DFT results

## SiO2 on Si(001) (model 2), O vacancy with added H (charge 0; spin moment 1 μB; 1.1 Å into the Si from the interface; nearest its centre are Si at 1.6 Å, H at 1.6 Å and Si at 1.7 Å) in a stack
PBEsol on HSE06 geometries results
remark: atoms' shifts narrowly missed their lab check; one small model of the interface; the passivant doesn't stay bonded at the defect
initial-state O 1s binding-energy shift caused by the defect (one atom 4.4 Å from the defect's centre): 0.00 eV
initial-state Si 2p binding-energy shift caused by the defect (one atom 4.5 Å from the defect's centre, the lower in value of 2 sorts there): -0.06 eV
initial-state Si 2p binding-energy shift caused by the defect (one atom 4.5 Å from the defect's centre, the higher in value of 2 sorts there): 0.04 eV
initial-state Si 2p binding-energy shift caused by the defect (one atom 4.8 Å from the defect's centre): -0.87 eV
initial-state O 1s binding-energy shift caused by the defect (one atom 4.8 Å from the defect's centre): 0.01 eV